Computed values

DFT-HSE06 gives CdSnP2 (Amm2) (remark: doubtful: it includes the strain energy of another functional's geometry) a configurational energy (I-42d ordering taken as zero) of 86.86 meV/atom.

DFT-HSE06 predicts that AGSe (P-4m2) (remark: doubtful: it includes the strain energy of another functional's geometry) has a configurational energy (I-42d ordering taken as zero) of 33.39 meV/atom.

PET-OMAD-S (machine-learned potential) gives copper aluminium diselenide (Pmm2) a configurational energy (I-42d ordering taken as zero) of 9.133 meV/atom.

DFT-r2SCAN predicts that lithium gallium sulfide (Amm2) has a configurational energy (I-42d ordering taken as zero) of 138.5 meV/atom.